DFT results

[rev-vdW-DF2] Ti(CH3)Cp adsorbed on Si/Ti-terminated C54-TiSi2(131) (axes a < b < c): shortest Ti–Si bond length between adsorbate and surface = 2.56 angstrom, minimum Ti-Ti bond length between adsorbate and surface = 2.92 angstrom, shortest C–Ti bond length between adsorbate and surface = 2.22 angstrom, shortest H–Ti bond length between adsorbate and surface = 2.06 angstrom, longest Ti-C bond length in the adsorbate = 2.39 angstrom, d_max(C-C) within the adsorbate = 1.44 angstrom